First-principles data

When GaSb (F-43m) (in compression along [100], other stresses relaxed) is calculated with RPBE (remark: not checked against measurements), the ideal compressive strength (first peak of the true stress) is 5.16 GPa and the engineering compressive strain at the peak stress is 18 %.